DFT results

compound, space group, case, method, substitution energy [eV]
Sc4NS, C2/m, "C substituting for S, 1 in 6", DFT-HSE06, 2.09
D88 Ti5Si3, -, "In_Ti (15-fold site), 1/20 substitution", DFT-PBEsol, 1.78